mercuric cyanamide in No. 14, -1% equibiaxial strain in (001) / r2SCAN+rVV10 / onset of strong absorption (10 per μm): 3.224 eV / reflectance at 589 nm: 16.83 % / refractive index at 589 nm: 2.391 / extinction coefficient at 589 nm: 0.000 / refractive index at 193 nm: 2.097 / extinction coefficient at 193 nm: 1.191
AuAlSnSe4 in P1 / TASK (remark: doubtful: so small a gap may close between the k-points) / onset of strong absorption (10 per μm): 0.310 eV / reflectance at 589 nm: 27.50 % / refractive index at 589 nm: 3.012 / extinction coefficient at 589 nm: 0.723 / refractive index at 193 nm: 2.148 / extinction coefficient at 193 nm: 1.573